Simulation summary

crystalline TiW gate on a-HfSiO4, interfacial oxygen 2 nm⁻² by r²SCAN with HSE06 band edges (remark: a learned potential made the glass; doubtful) -> φBp 4.336 eV
monolayer BiOCl on Bi(01-12) by r²SCAN+rVV10 with HSE06 band edges (remark: this method failed a lab check: a barrier's change between two contacts, against spectra) -> φBp 3.75 eV
Zr2InN(0001)/Bi2Se3(0001) Schottky contact by r²SCAN+rVV10 with HSE06 band edges (remark: this method failed a lab check: a barrier's change between two metals on one substrate) -> φBp 0.64 eV
Cr3Nb gate on a-Al2O3 by r²SCAN with HSE06 band edges (remark: a learned potential made the glass; doubtful) -> φBp 4.39 eV
amorphous La2O3 on GaN(0001) by r²SCAN with hybrid band edges (remark: a learned potential made the glass; this method failed its lab check) -> band offset VBM(semiconductor) − VBM(insulator) 0.28 eV, internal photoemission barrier 4.86 eV [experiment: the interface of GaN with La2O3: valence band offset 1.9 eV (GaN's edge is the higher, MBE film, XPS)]
crystalline TiC gate on a-HfO2, interfacial oxygen 7 nm⁻² by r²SCAN with HSE06 band edges (remark: a learned potential made the glass; doubtful) -> φBp 4.208 eV
crystalline WZrN2 gate on a-HfO2, interfacial oxygen 2 nm⁻² by r²SCAN with HSE06 band edges (remark: a learned potential made the glass; doubtful) -> φBp 3.318 eV
In3Cu gate on a-HfO2 by r²SCAN with HSE06 band edges (remark: a learned potential made the glass; doubtful) -> φBp 3.807 eV
Sb(0001)/TlInSe2(110) Schottky contact by r²SCAN+rVV10 with HSE06 band edges (remark: this method failed a lab check: a barrier's change between two metals on one substrate) -> φBp 0.46 eV
amorphous AlBO3 on GaN by r²SCAN with hybrid band edges (remark: a learned potential made the glass) -> band offset VBM(semiconductor) − VBM(insulator) 1.738 eV
interface between a-Be0.7Si0.3O1.3 and GaN by r²SCAN with hybrid band edges (remark: a learned potential made the glass) -> band offset VBM(semiconductor) − VBM(insulator) 1.666 eV
crystalline MoRu on amorphous HfO2 with 4.5 O/nm² between them by r²SCAN with HSE06 band edges (remark: a learned potential made the glass; doubtful) -> φBp 3.433 eV
Sr3Sb gate on a-HfO2 by r²SCAN with HSE06 band edges (remark: a learned potential made the glass; doubtful) -> φBp 4.707 eV
largely disordered AuSr on amorphous HfSiO4 by r²SCAN with HSE06 band edges (remark: a learned potential made the glass; doubtful) -> φBp 5.133 eV
crystalline Ta3Ru gate on a-ZrO2, interfacial oxygen 4.5 nm⁻² by r²SCAN with HSE06 band edges (remark: a learned potential made the glass; doubtful) -> φBp 3.873 eV
crystalline W3TaN4 gate on a-ZrO2, interfacial oxygen 4.5 nm⁻² by r²SCAN with HSE06 band edges (remark: a learned potential made the glass; doubtful) -> φBp 3.361 eV